DFT results

When the reaction O-H* + HfCl4 → O-HfCl3* + HCl at a full inhibitor layer of 1,3-diisopropylimidazol-2-ylidene (bound by IiPr + H* → C9H17N2*; 0.7 per nm²) on a-SiO2 slab with 4.1 surface OH per nm² (lateral cell area: 1.45 nm²) is calculated with r2SCAN+rVV10 (remark: one patch of a glass that a learned potential made; the slab has a lower form), the Bader charge of the reacting O atom at the transition state is -1.50 e, the Bader charge of the reacting H atom at the transition state is 0.44 e, the Bader charge of the reacting Hf atom at the transition state is 2.59 e and the Bader charge of the reacting Cl atom at the transition state is -0.48 e.